DFT results

With r²SCAN+rVV10, we obtain for a single Ru adatom at a B step (with a triangular microfacet) of Re(0001) (remark: this method missed its lab check on barriers) a hop barrier on the terrace at the top of the step of 0.474 eV, a hop barrier for an adatom attached at the step's foot, moving along the step of 0.471 eV, a step-edge crossing barrier for a downward hop, referenced to the adatom at the upper edge of 0.727 eV, an ES barrier for descent by hopping, E_saddle(step) − E_saddle(terrace) of 0.320 eV, an exchange barrier for interlayer transport down the step, measured from the upper-edge site of 0.691 eV and an additional step-edge barrier for exchange descent, taken as descent saddle energy minus terrace saddle energy of 0.284 eV.